Computed values

Formula  Space group  Theory  Result
Pt₈Pb  I4/mmm  GGA-PBE  rigidity modulus 41 GPa; tensile modulus 115 GPa
BaHfF₆  P4₂/mcm  HSE  calculated energy gap 9.6 eV
Li₅CuO₂S  P4/mmm  the RPA on the volume (on PBEsol's orbitals)  V_RPA 12.41 Å³ per atom
AgXeF₄  Pmna  r²SCAN  mean atomic volume 18 Å³ per atom
KAg₂BaO₄  P4/mmm  r²SCAN  mean atomic volume 16 Å³ per atom
Mn₂Zn₂N  I4/mmm  GGA-PBE  net magnetic moment μ 0.0 μ_B/atom
Cs₂RbIrCl₆  Cmmm  r2SCAN+rVV10  mean atomic volume 32 Å³ per atom
Ba₂IrCd  P6₃/mmc  r²SCAN  net magnetic moment μ 0.0 μ_B/atom